Calculations on orthorhombic NiCu₃Ru₂W₂ (Pmmm) with r2SCAN+rVV10 (remark: doubtful: it includes the strain energy of another functional's geometry) yield a ΔE relative to the Fmmm configuration of -2.474 meV/atom.
With optB88-vdW, we obtain for rhombohedral Hf₄Te₃SeH₄I₄ (R3m) a calculated electronic band gap of 1.5 eV.